Simulation summary

## second transition state in the aqueous cleavage of the Si-C bond of Si(OH)2-CH2 in the ring Si(OH)2CH2(SiH2CH2) (a cluster model of SiC or SiCO) by HF, 3 further explicit waters, etchant at 1 mol/L, associative path; at this point: Si-C breaks and 2 H transfers
ωB97M-V/SMD//B3LYP-D4 results
Si-C Wiberg bond order (bond to the leaving group): 0.25
intrinsic atomic orbital charge on the central Si: 1.80 e
intrinsic atomic orbital charge on the leaving C: -1.23 e

## second intermediate in the aqueous cleavage of the Si-C bond of SiF3-CH2NH2 (a cluster model of a low-k film, as made or after a plasma) by HF, 3 further explicit waters, etchant at 1 mol/L, associative path; at this point: adduct
ωB97M-V/SMD//B3LYP-D4 results
Si-C Wiberg bond order (bond to the leaving group): 0.66
intrinsic atomic orbital charge on the central Si: 1.91 e
intrinsic atomic orbital charge on the leaving C: -0.58 e
Si-O Wiberg bond order (new bond): 0.32

## SiF$_{3}$-CH$_{2}$Cl in an aqueous medium, before the bond indicated by the dash is attacked
ωB97M-V/SMD//B3LYP-D4 results
Si-C Wiberg bond order (bond to the leaving group): 0.79
intrinsic atomic orbital charge on the central Si: 2.05 e
intrinsic atomic orbital charge on the leaving C: -0.74 e
HOMO energy: -10.982 eV
LUMO energy (may be a diffuse state): 0.778 eV

## third transition state in the aqueous cleavage of the Si-C bond of SiF3-CH2Cl (a cluster model of a low-k film, as made or after a plasma) by OH⁻, 3 further explicit waters, etchant at 1 mol/L, associative path; at this point: Si-C breaks and H transfer
ωB97M-V/SMD//B3LYP-D4 results
Si-C Wiberg bond order (bond to the leaving group): 0.25
intrinsic atomic orbital charge on the central Si: 1.96 e
intrinsic atomic orbital charge on the leaving C: -0.70 e

## first transition state in the aqueous cleavage of the Si-C bond of SiF3-CH2CH2SiH3 (a cluster model of SiC or SiCO) by acid hydrolysis with H3O⁺, 3 further explicit waters, etchant at 1 mol/L, associative path; at this point: Si-O forms
ωB97M-V/SMD//B3LYP-D4 results
Si-C Wiberg bond order (bond to the leaving group): 0.80
intrinsic atomic orbital charge on the central Si: 1.96 e
intrinsic atomic orbital charge on the leaving C: -0.73 e
Si-O Wiberg bond order (forming bond): 0.24

## the third transition state in the aqueous cleavage of the Si-C bond of Si(OH)2F-CH3 (a cluster model of a low-k organosilicate) by NH2O⁻, 3 further explicit waters, etchant at 1 mol/L, associative path; at this point: Si-C breaks and H transfer
ωB97M-V/SMD//B3LYP-D4 results
Si-C Wiberg bond order (bond to the leaving group): 0.34
intrinsic atomic orbital charge on the central Si: 1.80 e
intrinsic atomic orbital charge on the leaving C: -0.93 e